Relaxed structures from a DFT study of interstitial Li at the P core of the 90° Shockley partial in InP (F-43m)

They can include metastable forms and reference structures, such as a clean host or a free molecule. Learned potentials proposed many of the starting structures, and made any amorphous part.

The defect in the dipole's cell (In288LiP288, charge -3), relaxed in r2SCAN:
577
Lattice="20.4103 -20.5032 0.021 22.9027 20.5032 -0.0398 0 0 16.707" pbc="T T T"
In 23.628 -16.672 0.014
In 18.723 -13.238 0.01
P 11.433 -10.659 0.018
P 18.683 -10.678 0.007
In 21.096 -9.828 0.006
P 21.124 -7.273 0.006
P 28.247 -7.312 0.001
In 30.644 -6.487 0.013
In 8.947 -6.384 0.016
In 23.536 -6.408 0.005
P 30.618 -3.965 0.004
P 23.662 -3.862 0.001
P 37.666 -3.876 -0.007
P 8.848 -3.828 0.019
In 3.968 -2.997 0.007
In 18.917 -2.986 0.004
In 26.056 -2.911 0.003
P 19.345 -0.453 -0.001
In 1.141 0.415 0.002
In 8.195 0.397 0.04
In 21.764 0.42 -0.001
P 22.101 2.974 -0.001
P 15.012 3.109 -0.012
In 24.546 3.822 0.007
In 17.388 3.912 0.002
P 31.949 6.345 0.014
P 24.621 6.389 -0.002
P 17.445 6.456 0.002
In 27.056 7.205 0.007
In 19.841 7.287 -0.006
In 34.349 7.262 -0.013
P 12.646 9.805 -0.013
P 19.841 9.839 -0.008
P 27.067 9.78 -0.007
In 15.038 10.654 0.008
In 22.242 10.685 -0.014
In 29.481 10.651 -0.002
P 14.991 13.197 0.034
P 22.183 13.243 -0.024
P 29.442 13.219 -0.018
In 17.366 14.075 -0.015
In 24.59 14.086 -0.025
In 32.929 -2.957 0.097
P 3.562 -0.456 0.071
In 32.023 3.755 0.057
P 32.664 -0.424 0.214
In 14.531 0.601 0.204
In 12.051 0.598 1.472
P 12.741 -3.728 1.933
In 25.444 0.358 1.945
In 12.665 -6.306 2.032
P 36.335 -0.457 2.017
In 40.901 0.446 2.034
P 11.434 3.042 2.021
In 6.771 3.893 2.036
In 9.081 7.291 2.034
P 20.837 16.642 2.045
In 23.226 17.498 2.047
P 22.891 20.049 2.045
P 17.644 -17.507 2.097
In 20.05 -16.659 2.102
P 19.929 -14.104 2.098
P 27.1 -14.065 2.07
In 22.332 -13.255 2.097
In 15.086 -13.233 2.104
P 15.059 -10.661 2.096
P 22.282 -10.703 2.094
P 29.458 -10.675 2.078
In 31.863 -9.854 2.091
In 10.218 -9.781 2.112
In 17.482 -9.812 2.099
In 24.68 -9.843 2.095
P 24.684 -7.302 2.095
P 31.831 -7.321 2.1
P 10.227 -7.191 2.103
P 17.515 -7.25 2.103
In 27.082 -6.452 2.096
In 19.942 -6.402 2.097
In 34.197 -6.417 2.125
P 27.118 -3.926 2.087
P 5.225 -3.837 2.108
P 20.079 -3.846 2.104
In 29.508 -3.098 2.124
In 22.511 -2.972 2.085
In 36.483 -3.014 2.089
In 7.644 -2.929 2.145
In 15.266 -2.932 2.062
P 15.889 -0.445 2.117
P 22.94 -0.441 2.075
In 4.803 0.42 2.138
In 18.261 0.427 2.108
P 25.776 2.93 2.064
P 4.409 2.966 2.077
P 18.519 2.984 2.084
In 28.279 3.679 2.067
In 20.924 3.844 2.084
In 35.655 3.805 2.099
In 13.796 3.948 2.051
P 28.286 6.292 2.067
P 21.015 6.406 2.08
P 35.578 6.384 2.072
P 13.849 6.481 2.08
In 30.701 7.19 2.095
In 16.25 7.286 2.089
In 23.425 7.256 2.081
P 16.24 9.832 2.096
P 23.443 9.821 2.075
P 30.717 9.784 2.083
In 18.633 10.678 2.078
In 25.859 10.666 2.073
P 18.577 13.229 2.07
P 25.815 13.233 2.066
In 20.965 14.088 2.064
In 28.229 14.103 2.072
P 34.119 -3.877 2.158
P 29.937 -0.653 2.223
P 33.244 2.859 2.176
P 7.254 -0.388 2.259
In 33.919 0.245 2.306
Li 31.288 1.083 3.191
P 12.313 -0.428 3.857
In 11.635 -2.892 4.091
P 39.811 -0.43 4.149
In 37.408 0.457 4.115
P 14.934 2.972 4.12
P 7.889 3.098 4.147
In 24.557 3.808 4.138
In 10.278 3.942 4.12
P 10.271 6.482 4.123
In 27.069 7.218 4.136
P 24.442 16.631 4.142
In 19.648 17.515 4.139
P 21.247 -17.528 4.191
In 23.645 -16.669 4.191
P 16.318 -14.085 4.191
P 23.526 -14.115 4.185
In 25.92 -13.251 4.177
In 18.729 -13.24 4.189
P 11.429 -10.68 4.196
P 18.687 -10.683 4.184
P 25.868 -10.703 4.18
In 28.265 -9.853 4.173
In 13.84 -9.77 4.176
In 21.099 -9.834 4.184
P 21.124 -7.281 4.184
P 28.254 -7.321 4.181
P 13.853 -7.186 4.155
In 30.653 -6.497 4.201
In 16.302 -6.368 4.187
In 23.53 -6.413 4.183
In 9.025 -6.256 4.193
P 30.636 -3.993 4.214
P 23.64 -3.867 4.185
P 37.698 -3.881 4.162
P 16.409 -3.805 4.194
P 9.06 -3.648 4.202
In 3.94 -3.007 4.186
In 18.876 -2.968 4.181
In 26.056 -3.014 4.196
P 3.562 -0.461 4.181
P 26.319 -0.471 4.187
P 19.324 -0.436 4.236
In 1.159 0.423 4.164
In 14.709 0.399 4.194
In 21.76 0.425 4.163
P 29.468 2.826 4.18
P 22.111 2.975 4.163
P 36.932 2.991 4.181
In 17.324 3.836 4.162
In 39.339 3.859 4.158
P 31.924 6.322 4.201
P 17.415 6.397 4.171
P 24.637 6.385 4.154
In 34.342 7.235 4.165
In 12.666 7.305 4.166
In 19.815 7.25 4.166
P 12.647 9.84 4.166
P 19.828 9.808 4.161
P 27.092 9.802 4.15
In 15.039 10.684 4.177
In 22.228 10.666 4.161
In 29.508 10.697 4.159
P 14.994 13.228 4.184
P 22.173 13.225 4.152
P 29.509 13.285 4.153
In 17.38 14.076 4.159
In 24.577 14.073 4.151
In 32.946 -2.972 4.25
In 28.763 0.203 4.287
In 31.998 3.742 4.296
P 32.702 -0.473 4.408
In 8.373 0.581 4.388
In 10.855 0.587 5.66
In 36.51 -3.017 6.243
P 36.315 -0.468 6.181
In 40.943 0.44 6.246
P 11.448 3.034 6.18
In 20.913 3.829 6.245
In 28.207 3.779 6.229
In 13.838 3.862 6.224
P 13.847 6.417 6.233
P 28.254 6.36 6.239
In 23.425 7.24 6.24
In 9.082 7.283 6.224
P 23.439 9.806 6.244
In 25.855 10.647 6.237
In 18.635 10.66 6.25
P 18.585 13.209 6.24
P 25.805 13.213 6.235
In 20.971 14.081 6.244
In 28.216 14.081 6.234
P 20.847 16.637 6.232
In 23.235 17.501 6.239
P 22.947 20.059 6.244
P 17.647 -17.515 6.293
In 20.053 -16.661 6.286
P 19.931 -14.103 6.281
P 27.099 -14.073 6.279
In 22.336 -13.251 6.276
In 15.082 -13.232 6.275
P 15.054 -10.663 6.261
P 22.29 -10.695 6.274
P 29.461 -10.679 6.261
In 31.863 -9.853 6.28
In 10.215 -9.785 6.28
In 17.478 -9.822 6.269
In 24.689 -9.825 6.263
P 17.512 -7.264 6.262
P 24.706 -7.278 6.271
P 31.849 -7.324 6.284
P 10.224 -7.195 6.279
In 19.935 -6.412 6.268
In 27.112 -6.425 6.269
In 34.219 -6.437 6.302
In 12.661 -6.311 6.267
P 5.203 -3.867 6.264
P 20.059 -3.86 6.264
P 27.198 -3.888 6.284
P 34.157 -3.898 6.317
P 12.727 -3.726 6.273
In 22.484 -2.992 6.268
In 7.61 -2.937 6.267
In 15.23 -2.916 6.305
In 29.572 -2.947 6.279
P 22.843 -0.451 6.277
P 30.145 -0.503 6.278
P 7.005 -0.447 6.319
In 4.64 0.412 6.305
In 18.099 0.434 6.31
In 25.243 0.437 6.275
P 4.399 2.971 6.266
P 18.495 2.978 6.255
P 25.723 2.973 6.25
In 35.67 3.816 6.288
In 6.771 3.882 6.263
P 21.011 6.395 6.251
P 35.575 6.388 6.258
In 30.682 7.215 6.273
In 16.237 7.27 6.254
P 16.236 9.821 6.257
P 30.708 9.802 6.252
P 15.638 -0.379 6.42
P 33.267 2.89 6.399
In 33.887 0.345 6.476
P 10.582 -0.444 8.032
In 28.813 0.354 8.184
In 28.285 -9.817 8.346
P 13.879 -7.245 8.331
P 30.759 -3.884 8.348
P 37.691 -3.924 8.326
In 26.042 -2.982 8.342
In 11.262 -2.915 8.264
P 39.798 -0.456 8.336
In 37.399 0.397 8.259
P 29.347 2.911 8.344
P 7.949 2.971 8.327
P 22.083 2.982 8.346
P 15.017 3.106 8.337
In 24.521 3.836 8.337
In 39.317 3.848 8.344
In 10.307 3.891 8.279
In 17.394 3.91 8.348
P 10.268 6.436 8.302
P 24.612 6.399 8.342
P 17.448 6.457 8.345
In 27.042 7.223 8.333
In 34.299 7.218 8.338
In 12.669 7.253 8.321
In 19.848 7.28 8.344
P 12.654 9.79 8.327
P 19.842 9.833 8.344
P 27.061 9.794 8.335
In 15.041 10.653 8.349
In 22.246 10.673 8.338
In 29.478 10.654 8.341
P 22.185 13.232 8.334
P 29.439 13.222 8.331
In 17.384 14.037 8.33
In 24.593 14.074 8.331
P 24.467 16.633 8.326
In 19.639 17.488 8.324
P 21.251 -17.532 8.376
In 23.641 -16.664 8.373
P 16.297 -14.094 8.369
P 23.532 -14.106 8.365
In 18.714 -13.244 8.367
In 25.913 -13.203 8.352
P 11.412 -10.692 8.373
P 18.677 -10.684 8.363
P 25.881 -10.659 8.353
In 13.834 -9.818 8.354
In 21.091 -9.831 8.36
P 21.118 -7.275 8.362
P 28.298 -7.273 8.354
In 8.945 -6.382 8.368
In 16.317 -6.406 8.355
In 23.529 -6.412 8.357
In 30.699 -6.426 8.362
P 16.454 -3.852 8.352
P 23.635 -3.86 8.363
P 8.847 -3.826 8.37
In 3.972 -3.003 8.368
In 18.897 -2.992 8.361
P 3.584 -0.459 8.443
P 19.312 -0.457 8.357
P 26.368 -0.443 8.361
In 1.173 0.419 8.4
In 8.195 0.395 8.392
In 21.713 0.438 8.354
P 36.916 2.936 8.366
In 31.836 3.7 8.4
P 31.883 6.307 8.359
P 14.994 13.197 8.368
In 33.157 -3.073 8.511
In 14.539 0.598 8.552
P 33.912 -0.607 9.056
In 12.056 0.595 9.821
P 35.928 -0.624 10.094
P 12.737 -3.73 10.287
P 29.883 -0.491 10.312
P 27.098 -14.071 10.424
In 22.335 -13.246 10.45
P 15.032 -10.701 10.448
P 22.291 -10.692 10.445
P 29.452 -10.691 10.43
In 31.863 -9.906 10.432
In 24.691 -9.824 10.444
P 31.839 -7.38 10.428
P 24.71 -7.275 10.442
In 27.114 -6.421 10.435
In 12.661 -6.309 10.386
P 27.195 -3.873 10.422
In 36.49 -3.127 10.417
In 29.599 -3.037 10.42
In 15.26 -2.933 10.419
In 40.89 0.434 10.436
P 4.415 2.963 10.434
P 11.438 3.038 10.372
P 18.52 2.987 10.439
P 25.694 2.981 10.442
In 35.528 3.69 10.414
In 20.926 3.847 10.449
In 28.16 3.808 10.428
In 6.774 3.889 10.39
In 13.802 3.942 10.402
P 35.509 6.299 10.417
P 21.017 6.408 10.439
P 28.243 6.38 10.437
P 13.853 6.475 10.431
In 30.681 7.211 10.448
In 9.079 7.276 10.385
In 16.254 7.28 10.436
In 23.43 7.252 10.443
P 16.24 9.826 10.443
P 23.445 9.817 10.433
P 30.707 9.799 10.432
In 18.636 10.668 10.436
In 25.862 10.657 10.433
P 18.576 13.219 10.434
P 25.818 13.225 10.425
In 20.967 14.075 10.424
In 28.231 14.098 10.428
P 20.837 16.63 10.417
In 23.227 17.489 10.411
P 22.882 20.041 10.424
P 17.66 -17.517 10.456
In 20.061 -16.655 10.46
P 19.93 -14.101 10.452
In 15.027 -13.285 10.453
In 10.212 -9.781 10.462
In 17.458 -9.837 10.452
P 17.499 -7.27 10.457
P 10.224 -7.192 10.454
In 34.219 -6.547 10.516
In 19.926 -6.414 10.452
P 20.055 -3.856 10.462
P 5.23 -3.842 10.466
In 22.481 -2.981 10.451
In 7.648 -2.932 10.5
P 15.885 -0.447 10.476
P 22.828 -0.435 10.462
In 4.819 0.418 10.504
In 18.254 0.431 10.475
In 25.252 0.441 10.45
P 33.021 2.848 10.527
P 34.152 -4.022 10.627
P 7.266 -0.39 10.617
In 32.242 0.368 10.736
P 12.313 -0.427 12.21
In 11.635 -2.892 12.446
P 39.577 -0.441 12.43
In 28.782 0.401 12.396
In 37.074 0.405 12.362
P 21.255 -17.532 12.544
In 23.649 -16.67 12.545
P 16.288 -14.113 12.532
P 23.522 -14.118 12.537
In 18.706 -13.257 12.535
In 25.915 -13.259 12.529
P 11.42 -10.689 12.542
P 18.679 -10.696 12.533
P 25.856 -10.712 12.53
In 28.253 -9.878 12.522
In 13.831 -9.779 12.526
In 21.092 -9.837 12.533
P 21.127 -7.281 12.531
P 28.231 -7.345 12.526
P 13.849 -7.193 12.506
In 30.647 -6.608 12.519
In 16.298 -6.373 12.541
In 23.535 -6.406 12.528
In 9.026 -6.256 12.547
P 30.61 -4.099 12.485
P 23.656 -3.855 12.527
P 37.668 -3.882 12.542
In 3.944 -3.012 12.542
In 18.869 -2.97 12.545
In 26.07 -2.991 12.513
P 3.565 -0.466 12.538
P 26.385 -0.443 12.539
In 1.164 0.419 12.525
P 29.362 2.921 12.525
P 14.935 2.974 12.478
P 22.098 2.981 12.541
P 36.871 2.961 12.476
P 7.891 3.093 12.501
In 17.326 3.837 12.52
In 39.303 3.826 12.481
In 10.281 3.933 12.473
P 17.415 6.398 12.525
P 24.631 6.397 12.534
P 10.27 6.472 12.475
In 27.062 7.232 12.545
In 34.311 7.222 12.507
In 12.667 7.287 12.52
In 19.815 7.251 12.527
P 12.646 9.82 12.52
P 19.827 9.81 12.525
P 27.09 9.811 12.524
In 15.049 10.634 12.546
In 22.23 10.662 12.521
In 29.509 10.698 12.522
P 22.174 13.221 12.514
P 29.511 13.285 12.51
In 17.373 14.066 12.523
In 24.58 14.067 12.51
P 24.445 16.625 12.501
In 19.616 17.518 12.488
P 16.403 -3.809 12.551
P 9.063 -3.649 12.557
P 19.304 -0.435 12.612
In 14.707 0.401 12.553
In 21.732 0.433 12.586
In 24.539 3.826 12.559
In 31.854 3.752 12.607
P 31.884 6.339 12.556
P 15.006 13.17 12.583
In 32.914 -3.154 12.689
In 8.38 0.578 12.746
P 32.243 -0.671 13.15
In 10.858 0.585 14.019
P 30.248 -0.688 14.172
P 36.134 -0.474 14.537
In 40.833 0.426 14.519
P 11.448 3.034 14.537
P 17.625 -17.52 14.614
In 20.038 -16.67 14.624
P 19.919 -14.111 14.625
P 27.095 -14.079 14.631
In 22.325 -13.258 14.625
In 15.088 -13.223 14.621
P 15.06 -10.656 14.609
P 22.279 -10.702 14.623
P 29.452 -10.693 14.612
In 31.857 -9.878 14.632
In 10.218 -9.784 14.631
In 17.484 -9.818 14.62
In 24.679 -9.835 14.614
P 17.521 -7.26 14.613
P 24.692 -7.288 14.618
P 31.825 -7.349 14.639
P 10.226 -7.194 14.632
In 19.945 -6.408 14.62
In 27.094 -6.443 14.616
In 12.663 -6.309 14.618
P 5.207 -3.869 14.619
P 20.079 -3.856 14.614
P 27.139 -3.901 14.619
P 12.727 -3.725 14.627
In 29.547 -3.158 14.563
In 22.507 -2.983 14.626
In 36.447 -3.029 14.621
In 7.613 -2.939 14.622
P 22.927 -0.452 14.633
P 25.737 2.942 14.638
P 4.4 2.968 14.619
P 18.49 2.981 14.618
P 33.262 2.955 14.644
In 20.908 3.833 14.624
In 35.663 3.847 14.593
In 6.772 3.877 14.616
In 13.836 3.864 14.582
P 28.268 6.335 14.632
P 13.845 6.42 14.595
P 21.008 6.398 14.616
P 35.58 6.413 14.593
In 23.421 7.246 14.617
In 30.689 7.219 14.647
In 9.078 7.271 14.574
In 16.239 7.258 14.616
P 16.241 9.806 14.632
P 23.44 9.811 14.609
P 30.71 9.805 14.615
In 25.857 10.65 14.609
In 18.631 10.67 14.611
P 18.576 13.224 14.609
P 25.808 13.214 14.597
In 20.964 14.092 14.595
In 28.22 14.079 14.591
P 20.83 16.651 14.577
In 23.221 17.508 14.581
P 22.871 20.061 14.557
In 34.202 -6.485 14.68
In 15.23 -2.915 14.663
P 7.009 -0.449 14.674
In 4.646 0.411 14.657
In 18.089 0.437 14.685
In 25.382 0.37 14.739
In 28.209 3.741 14.654
P 34.115 -3.948 14.756
P 15.63 -0.377 14.781
In 33.765 0.429 14.869
P 10.581 -0.445 16.39
In 11.263 -2.915 16.62
P 39.752 -0.434 16.644
In 30.04 0.306 16.628
In 37.344 0.455 16.592
In 10.306 3.895 16.635
P 21.234 -17.534 16.716
P 16.309 -14.081 16.714
P 23.52 -14.116 16.714
In 25.902 -13.22 16.703
P 25.861 -10.68 16.705
In 13.855 -9.795 16.705
In 28.263 -9.846 16.698
P 13.892 -7.227 16.683
In 16.331 -6.395 16.707
P 16.47 -3.843 16.703
P 26.767 -0.481 16.655
P 29.584 2.873 16.673
P 7.949 2.972 16.682
P 36.91 2.994 16.682
In 39.323 3.86 16.676
P 10.266 6.44 16.658
In 12.664 7.265 16.682
P 24.461 16.643 16.667
In 19.622 17.511 16.666
